Calculated properties

| Crystal | Space group | Theory | Result |
|---|---|---|---|
| Au2AgGa | Pmc21 | r2SCAN meta-GGA | formation energy -0.13 eV per atom |
| LiIr2B | P4/mmm | r2SCAN meta-GGA | shear modulus 94 GPa; Young's modulus 243 GPa |
| Li$_{2}$C$_{2}$O$_{4}$·8H$_{2}$O | P$\bar{1}$, No. 2 | r2SCAN+rVV10 | bulk modulus 30 GPa |
| Ag$_{2}$Ca$_{2}$SiO$_{5}$ | C2/m, No. 12 | r2SCAN meta-GGA | density 4.52 g/cm³; energy above competing phases 123 meV/atom; cohesive energy 5.13 eV/atom |
| CuBa$_{4}$O$_{4}$ | Cmc2$_{1}$, No. 36 | r2SCAN meta-GGA | net magnetic moment 0.00 μB per atom |
| MoHfSb | I4/mmm, No. 139 | r2SCAN meta-GGA | net magnetic moment 0.00 μB per atom |
| Al$_{2}$Ni$_{2}$ScSi | P$\bar{6}$2m, No. 189 | r2SCAN meta-GGA | formation energy -0.67 eV per atom |
| NaLiLu$_{2}$N$_{8}$O$_{24}$ | P1, No. 1 | HSE06 hybrid DFT | net magnetic moment 0.00 μB per atom |
| BaLaMnF7 | P21/c | HSE06 hybrid DFT | calculated band gap 6.01 eV |
| SnMo$_{2}$SrAs$_{6}$ | P$\bar{1}$, No. 2 | r2SCAN meta-GGA | volume 21.5 Å³ per atom |
| Bi$_{4}$CaSr$_{2}$RaFr$_{4}$ | Pmn2$_{1}$, No. 31 | r2SCAN+rVV10 | volume 46.7 Å³ per atom |
| Tl$_{2}$TeO$_{6}$ | Pbcn, No. 60 | r2SCAN+rVV10 | net magnetic moment 0.00 μB per atom |